compound; space group; system; functional; total energy minus that of the Imm2 configuration in which 40% of pairs are unlike [meV/atom]
Cd4ZnSe3STe; C2; C2 order with 40% unlike pairs; SevenNet-l3i5 (machine-learned potential); 0.132